Computed values

We ran HSE06 on the (001) surface of FePd3Cu (Cmcm) (5.8 Å film) (remark: doubtful: the cells may be in different spin or electronic states, so their differences needn't come from the stated change) and found that its N(E) within ~0.2 eV of EF is 0.239 states/eV per atom, its electron spin polarization in an energy window around EF is -29.30 % and its highest spin magnetic moment among all atomic sites is 3.745 μB.